Simulation summary

1. a-SiO$_2$ with 4.1 Si-CH$_3$ groups/nm², etch step (*O)2Si(CH3)2 + HF(g) + NH3(g) → (*O)2SiF(CH3) + CH4(g) + NH3(g) (HF replacing CH3, with NH3 as the proton's relay), at the Si that starts bonded to O at 1.64, O at 1.65, C at 1.84 and C at 1.85 Å, whose 1.84 Å bond breaks, 1.45 nm² cell: HSE06-D3(BJ)//r2SCAN+rVV10 with a CCSD(T) cluster correction (remark: not checked against measurements; one patch of a glass that a learned potential made; one site of one small amorphous model) co-adsorption energy of the two reactant molecules (negative if bound) -0.96 eV
2. NH$_2$/NH-terminated β-Si$_3$N$_4$(0001) (6.0 NH$_2$/nm², 6.0 NH/nm²), etch step (*N)2(*NH)GeF + HF(g) + H2O(g) → (*N)2GeF2···*NH2 + H2O(g) (HF adding across the Ge-N back bond (to *NH), with H2O as the proton's relay; Ge in place of the reacting Si atom), 1.50 nm² cell: RPBE//r2SCAN+rVV10 (remark: not checked against measurements) co-adsorption energy of the two reactant molecules (negative if bound) -0.62 eV, net energy change from isolated reactants to isolated products 0.45 eV, reaction energy ΔE$_r$ (free reactants to adsorbed products, desorption excluded) 0.25 eV, energy required to desorb the volatile reaction product 0.20 eV
3. hydrogen-terminated silicon (111) with one Si-H bond per top-layer atom, etch step (*Si)Si(OH)3 + H2O(g) + NH3(g) → *SiH + NH3(g) + Si(OH)4(g) (H2O breaking the last Si-Si back bond, with NH3 as the proton's relay; once the site has reacted with 2 H2O), 1.15 nm² cell: RPBE//r2SCAN+rVV10 (remark: not checked against measurements) co-adsorption energy of the two reactant molecules (negative if bound) -0.50 eV